Formula, Symmetry, System, Method, Remark, Result
Ir3 Ru1, P63/mmc, "Pd_Ir defect, 1/18 substitution", DFT (PBEsol), -, ΔE_sub 0.49 eV
Al2 Pt1 Ru1, P4/mmm, "neutral Pt_Al defect, supercell size: 32 atoms, reference: pure elements", hybrid DFT (HSE06), doubtful: it includes the strain energy of another functional's geometry, energy of formation 2.78 eV